Calculated properties

Q: What does DFT (r2SCAN) give for BeGeAsP (I212121)?
A: The wavenumber of the highest-lying longitudinal polar phonon is 581 1/cm.